Computed values

bixbyite indium(III) oxide [Ia-3], Zr at the In position next to Zn at the In position, charge +1, spin 1/2, on the In site with 6 O at a mean 2.19 Å and the In site with 6 O at a mean 2.19 Å, about C1 symmetry, nucleus: In with 6 O at 2.15 to 2.19 Å, 2.17 Å from the atom with the most spin
functional: hybrid DFT (HSE06)
CQ(¹¹⁵In): -110 MHz
electric field gradient asymmetry parameter: 0.02
spin density integrated over the atom's Voronoi cell: -0.009 electrons
integrated s spin density inside the atomic PAW sphere: -0.005 electrons
PAW-sphere p spin population of the atom: -0.007 electrons
integrated d spin density inside the atomic PAW sphere: -0.001 electrons